| compound | symmetry | theory | result |
|---|---|---|---|
| KNpO4 | P21/c | DFT-r2SCAN | electrons per atom (filled shells, O 2p) 4.4; band centre from the valence band top (filled shells, O 2p) -2.24 eV |
| PuNiGa | P-62m | DFT-r2SCAN | electrons per atom (filled shells, Pu 6d) 2.6; band centre from the Fermi level (filled shells, Pu 6d) -2.85 eV; electrons per atom (filled shells, Pu 5f) 5.3; band centre from the Fermi level (filled shells, Pu 5f) -1.28 eV; electrons per atom (filled shells, Ni 3d) 8.8; band centre from the Fermi level (filled shells, Ni 3d) -2.21 eV |
| La2CoScO6 | Fm-3m, cubic | r2SCAN+U | electrons per atom (filled shells, La 5d) 1.1; band centre from the valence band top (filled shells, La 5d) -2.88 eV; electrons per atom (filled shells, La 4f) 0.2; band centre from the valence band top (filled shells, La 4f) -1.88 eV; electrons per atom (filled shells, Co 3d) 7.1; band centre from the valence band top (filled shells, Co 3d) -1.93 eV |
| WGe2 | Pnma, orthorhombic | DFT-r2SCAN | electrons per atom (filled shells, W 5d) 5.3; band centre from the Fermi level (filled shells, W 5d) -2.81 eV; electrons per atom (filled shells, Ge 4s) 1.3; band centre from the Fermi level (filled shells, Ge 4s) -9.29 eV; electrons per atom (filled shells, Ge 4p) 2.7; band centre from the Fermi level (filled shells, Ge 4p) -4.35 eV |
| Ni9GaSb2 | P4/mmm | DFT-r2SCAN | electrons per atom (filled shells, Sb 5s) 1.6; band centre from the Fermi level (filled shells, Sb 5s) -11.09 eV; electrons per atom (filled shells, Sb 5p) 3.5; band centre from the Fermi level (filled shells, Sb 5p) -5.58 eV |
| CsRb3Na8 | P3m1 | DFT-r2SCAN | electrons per atom (filled shells, Cs 5p) 6.0; band centre from the Fermi level (filled shells, Cs 5p) -10.80 eV; electrons per atom (filled shells, Rb 4p) 6.0; band centre from the Fermi level (filled shells, Rb 4p) -13.36 eV |
| Rb2ClF6 | I4/mmm, tetragonal | DFT-r2SCAN | electrons per atom (filled shells, Rb 4p) 6.0; band centre from the valence band top (filled shells, Rb 4p) -7.66 eV; electrons per atom (filled shells, Cl 3p) 3.1; band centre from the valence band top (filled shells, Cl 3p) -6.34 eV; electrons per atom (filled shells, F 2p) 5.5; band centre from the valence band top (filled shells, F 2p) -2.53 eV |
| MgPd5Pt6 | Immm, orthorhombic | DFT-r2SCAN | electrons per atom (filled shells, Pd 4d) 9.3; band centre from the Fermi level (filled shells, Pd 4d) -2.79 eV; electrons per atom (filled shells, Pt 5d) 9.0; band centre from the Fermi level (filled shells, Pt 5d) -3.09 eV |
| RbTl3(SeO4)2 | P-3m1, trigonal | DFT-r2SCAN | electrons per atom (filled shells, Se 4p) 1.4; band centre from the valence band top (filled shells, Se 4p) -5.38 eV; electrons per atom (filled shells, O 2p) 4.9; band centre from the valence band top (filled shells, O 2p) -2.29 eV |
| La2SiTe | R-3m, rhombohedral | r2SCAN+rVV10 | electrons per atom (filled shells, La 5d) 2.0; electrons per atom (filled shells, La 4f) 0.1; band centre from the Fermi level (filled shells, La 4f) -1.17 eV; electrons per atom (filled shells, Si 3p) 3.2; band centre from the Fermi level (filled shells, Si 3p) -0.74 eV; electrons per atom (filled shells, Te 5s) 1.6 |
| TaB2 | I41/amd, tetragonal | DFT-r2SCAN | electrons per atom (filled shells, Ta 5d) 4.0; band centre from the Fermi level (filled shells, Ta 5d) -5.14 eV; electrons per atom (filled shells, B 2p) 2.5; band centre from the Fermi level (filled shells, B 2p) -6.75 eV |
| K2MnP2O7 | P21/c, monoclinic | r2SCAN+U | electrons per atom (filled shells, K 3p) 6.0; band centre from the valence band top (filled shells, K 3p) -12.14 eV; electrons per atom (filled shells, Mn 3d) 5.1; band centre from the valence band top (filled shells, Mn 3d) -1.61 eV; electrons per atom (filled shells, P 3p) 1.1; band centre from the valence band top (filled shells, P 3p) -5.78 eV |